First-principles data

Si–Si bond scission by NH2O⁻ in water for the silicon model cluster SiH(SiH3)(OH)–SiH3 (3 further explicit waters, etchant at 1 mol/L, associative path) was studied in r2SCAN-D4/SMD//B3LYP-D4 (remark: this method missed its lab check), where its activation free energy at 25 °C (largest rise from the reactants or any earlier minimum) equals 44.8 kJ/mol and its log10(k_Eyring/s⁻¹) per bond at 25 °C with 1 mol/L etchant equals 4.9.